Task: estimate the LAK on r2SCAN geometries result for an O atom (bonded to 2 Ga and 1 Zn at 1.82 to 1.95 Å) in amorphous InGaZnO4 of low density (4.75 g/cm³) (defect-free, quenched sample 2) (remark: such values missed their lab check; a learned potential made the glass).
Answer: quadrupole coupling C_Q of ¹⁷O 4.81 MHz